Calculated properties

RPBE on rescaled r2SCAN geometries run on CoSi2 (space group Fm-3m), suspended (111)-oriented film, 0.51 nm in thickness,, 5-layer slab, Si-terminated on both sides, outermost Si–Si interlayer spacing 1.53 Å before relaxation, transport along [10-1] at 300 K (remark: not checked against measurements) finished: ballistic conductance per unit width at E − EF = -0.2 eV = 6.19 G₀/nm, ballistic conductance per unit width at E − EF = -0.1 eV = 5.88 G₀/nm, ballistic conductance per unit width at E − EF = +0.1 eV = 5.57 G₀/nm, ballistic conductance per unit width at E − EF = +0.2 eV = 5.55 G₀/nm